Computed values

## orthorhombic Dy3NS3 (space group Pnma, #62)
r2SCAN results
wavenumber of the most intense infrared band: 190 cm^-1
IIR of the strongest band: 921 km/mol
total infrared intensity: 5537 km/mol
highest polar LO phonon frequency: 630 cm^-1

## orthorhombic neodymium cuprate (Nd2CuO4) (space group Cmce, #64)
r2SCAN and HSE06 results
wavenumber of the most intense infrared band: 244 cm^-1
IIR of the strongest band: 1609 km/mol
total infrared intensity: 5428 km/mol
highest polar LO phonon frequency: 736 cm^-1

## monoclinic disodium tellurite (Na2TeO3) (space group P2_1/c, #14)
r2SCAN results
wavenumber of the most intense infrared band: 633 cm^-1
IIR of the strongest band: 739 km/mol
total infrared intensity: 2564 km/mol
highest polar LO phonon frequency: 745 cm^-1

## orthorhombic BaPr2NiO5 (space group Immm, #71)
r2SCAN+U and HSE06 results
wavenumber of the most intense infrared band: 301 cm^-1
IIR of the strongest band: 1471 km/mol
total infrared intensity: 6860 km/mol
highest polar LO phonon frequency: 712 cm^-1

## cubic SiAs4Se8 (space group F-43m, #216)
r2SCAN+rVV10 and r2SCAN results
wavenumber of the most intense infrared band: 175 cm^-1
IIR of the strongest band: 1999 km/mol
total infrared intensity: 5585 km/mol
highest polar LO phonon frequency: 389 cm^-1

## ZnInGaTe2Se2 (space group P1)
r2SCAN+rVV10 and r2SCAN results
wavenumber of the most intense infrared band: 195 cm^-1
IIR of the strongest band: 250 km/mol
total infrared intensity: 1201 km/mol
highest polar LO phonon frequency: 248 cm^-1

## orthorhombic cobalt(II) sulfate (CoSO4) (space group Pnma, #62)
r2SCAN+U and HSE06 results
wavenumber of the most intense infrared band: 1098 cm^-1
IIR of the strongest band: 952 km/mol
total infrared intensity: 4171 km/mol
highest polar LO phonon frequency: 1246 cm^-1

## tetragonal Tl2MnSnTe4 (space group I-42m, #121)
r2SCAN+rVV10 and PBEsol+U results
wavenumber of the most intense infrared band: 165 cm^-1
IIR of the strongest band: 466 km/mol
total infrared intensity: 1240 km/mol
highest polar LO phonon frequency: 203 cm^-1

## monoclinic sodium iron(III) sulfate (NaFe(SO4)2) (space group C2/m, #12)
r2SCAN+U and HSE06 results
wavenumber of the most intense infrared band: 994 cm^-1
IIR of the strongest band: 3025 km/mol
total infrared intensity: 9948 km/mol
highest polar LO phonon frequency: 1313 cm^-1

## Ba2Zr3O8 (space group C2/m)
r2SCAN results
wavenumber of the most intense infrared band: 282 cm^-1
IIR of the strongest band: 2849 km/mol
total infrared intensity: 12807 km/mol
highest polar LO phonon frequency: 649 cm^-1

## tetragonal B4CO4 (space group I-4, #82)
r2SCAN results
wavenumber of the most intense infrared band: 1174 cm^-1
IIR of the strongest band: 1732 km/mol
total infrared intensity: 9004 km/mol
highest polar LO phonon frequency: 1320 cm^-1

## tetragonal potassium hexafluoroantimonate(V) (space group P4_2/mcm, #132)
r2SCAN results
wavenumber of the most intense infrared band: 650 cm^-1
IIR of the strongest band: 330 km/mol
total infrared intensity: 1263 km/mol
highest polar LO phonon frequency: 687 cm^-1